Simulation summary

Task: estimate the PET-OMAD-S (machine-learned potential) result for a (100)-oriented surface of GeSc<sub>2</sub>Se<sub>2</sub>Te<sub>2</sub> (Imm2) (8.6 Å thick).
Answer: surface energy per unit area 0.29 J m-2

Q: What does WC give for a neutral missing Bi atom (3-fold site) in FeBi<sub>2</sub>LaO<sub>6</sub> (R3) (pure-element reservoirs, 30-atom supercell) (remark: doubtful: it includes the strain energy of another functional's geometry)?
A: The formation energy E<sub>f</sub> is 3.23 eV.

Task: estimate the HSE06@PBE result for a (010)-oriented surface of bismuth orthoniobate (P2/c) (17.2 Å thick).
Answer: calculated bandgap energy 3.92 eV
In the lab, bulk BiNbO4 (phase not stated) shows a band gap of 3.5 eV.

Task: estimate the PET-MAD-S 1.6 (machine-learned potential) result for MoWN<sub>2</sub> (Pnnm).
Answer: average volume per atom 10.0 Å3/atom

Task: estimate the PBE+D3(BJ) result for a neutral Se-on-Ta antisite defect in MoTaSe<sub>4</sub> (P-6m2) (pure-element reservoirs, 24-atom supercell).
Answer: formation energy E<sub>f</sub> 3.67 eV

Q: What does RPBE give for an In atom occupying a Cd lattice site (site 2 of 3) in ZnCdTe<sub>2</sub> (P3m1) (x_In = 16.7%) (remark: doubtful)?
A: The total spin moment per cell is 0.261 μB and the max. atomic spin moment m<sub>s</sub> is 0.057 μB.

Q: What does LAK give for a sheet of SnSb2Te4 (R-3m) (2 layers)?
A: The ionization energy is 4.49 eV.

Q: What does DFT-HSE06 give for the (11-20) surface of Hg2Mg3S4Se (R3m) (4.1 Å film)?
A: The ionization energy is 6.38 eV.

Q: What does MACE-MPA-0+D3(BJ) (machine-learned potential) give for W<sub>4</sub>S<sub>3</sub>O<sub>5</sub> (Cm)?
A: The average volume per atom is 18.4 Å3/atom.

Q: What does HSEsol give for a two-dimensional structure of BiSnSbTe<sub>4</sub> (R3m) (1 ML) (remark: doubtful)?
A: The conduction band minimum below the vacuum level is 4.43 eV.

Task: estimate the DFT-PBEsol result for Si<sub>7</sub>C (Cm).
Answer: density of states within about 0.4 eV of the Fermi energy 0.122 states/eV per atom

Q: What does PBEsol+D3(BJ) give for MgZnSe2 (P3m1) (remark: doubtful: it includes the strain energy of another functional's geometry)?
A: The formation energy is -0.85 eV atom⁻¹.

Q: What does DFT-PBEsol give for MoW<sub>3</sub>O<sub>12</sub> (P4/mmm) (remark: doubtful: the gap is so narrow that the bands may be inverted)?
A: The average electron effective mass is 0.21 m₀.

Task: estimate the DFT (LDA) result for I substituting for Te in BiSbSe2Te (R3m) (1 in 7) (remark: doubtful: it includes the strain energy of another functional's geometry).
Answer: substitution energy E<sub>sub</sub> -0.26 eV

Task: estimate the DFT-PBEsol result for a (100)-oriented surface of NiPtCo (P4/nmm) (5.3 Å thick) (remark: doubtful).
Answer: density of states within about 0.2 eV of the Fermi energy 1.447 states/eV per atom, spin polarization around the Fermi energy -66.50 % and max. atomic spin moment m<sub>s</sub> 1.867 μB

Task: estimate the HSE06@PBE result for the (110) surface of Si3C2Ge (C2221) (9.1 Å film).
Answer: calculated bandgap energy 1.01 eV

Q: What does HSE06@PBE give for a two-dimensional structure of GaInSe<sub>2</sub> (P6<sub>3</sub>mc) (2-layer-thick film) (remark: doubtful)?
A: The ionization energy is 5.77 eV.

Task: estimate the RPBE result for a (100)-oriented surface of NiCoHfSi<sub>2</sub> (I-4m2) (5.6 Å thick) (remark: doubtful: it includes the strain energy of another functional's geometry).
Answer: surface energy per unit area 2.32 J m-2

Q: What does PBE+D3(BJ) give for a 2D form of S4VW (C2/m) (1L)?
A: The work function is 5.84 eV.

Q: What does r2SCAN+D3(BJ) give for a two-dimensional structure of γ-gallium monoselenide (R3m) (2-layer-thick film)?
A: The conduction band minimum below the vacuum level is 3.79 eV.
In experiments on GaSe (phase not stated), the electron affinity is 3.35 eV.

Task: estimate the DFT-PBE result for S substituting for P in Ga3NPAs (P3m1) (1 in 4).
Answer: a 3.767 Å, lattice constant c 9.239 Å, average bond length at the dopant site (4 nearest neighbors) 2.441 Å and lattice volume change on a per-atom basis 1.363 %

Q: What does DFT-PBEsol give for a (101)-oriented surface of copper monoxide (P4<sub>2</sub>/mmc) (12.6 Å thick)?
A: The work function is 5.44 eV.
As measured, CuO (C2/c) has a work function of 5.34 eV (photoemission).

Task: estimate the DFT-PBEsol result for a (11-20)-oriented surface of Sn<sub>2</sub>GeSi (R3m) (8.5 Å film with H-terminated surfaces).
Answer: γ (relative to bulk and molecular H<sub>2</sub>) 0.161 J m-2

Task: estimate the DFT-PBEsol result for a (100)-oriented surface of Ga<sub>3</sub>In<sub>2</sub>Sb<sub>5</sub> (Imm2) (6.7 Å thick).
Answer: ionization energy 4.67 eV

Task: estimate the DFT-PBEsol result for C54 TiSi2 (Fddd).
Answer: density of states within about 0.4 eV of the Fermi energy 0.366 states/eV per atom

Task: estimate the DFT-PBE result for a (110)-oriented surface of NiPdV (Imm2) (10.8 Å thick).
Answer: density of states within about 0.2 eV of the Fermi energy 1.031 states/eV per atom

Q: What does HSE06@PBE give for a (010)-oriented surface of Al<sub>4</sub>As<sub>3</sub>Sb (Cm) (6.2 Å thick)?
A: The calculated bandgap energy is 0.86 eV.

Task: estimate the MACE-MPA-0 (machine-learned potential) result for a neutral missing Ta atom in WTa (Cmmm) (32-atom cell, W-rich growth conditions).
Answer: formation energy E<sub>f</sub> 3.56 eV

Q: What does r2SCAN+D3(BJ) give for a (0001)-oriented surface of Mg<sub>2</sub>Li (P6<sub>3</sub>/mmc) (22.7 Å thick)?
A: The work function is 3.92 eV.

Task: estimate the DFT-PBE result for a C atom occupying a Ge lattice site in GeSi<sub>5</sub> (P-3m1) (site fraction 1/6).
Answer: a 3.855 Å, lattice constant c 18.86 Å, average bond length at the dopant site (4 nearest neighbors) 2.011 Å and lattice volume change on a per-atom basis -3.762 %

Task: estimate the r2SCAN+rVV10 result for a (111)-oriented surface of fcc elemental ruthenium (19.6 Å thick).
Answer: density of states within about 0.2 eV of the Fermi energy 1.159 states/eV per atom

Q: What does AM05 give for a (010)-oriented surface of VTiO<sub>4</sub> (Cmmm) (6.5 Å thick)?
A: The density of states within about 0.2 eV of the Fermi energy is 0.313 states/eV per atom, the spin polarization around the Fermi energy is 98.44 % and the max. atomic spin moment m<sub>s</sub> is 0.951 μB.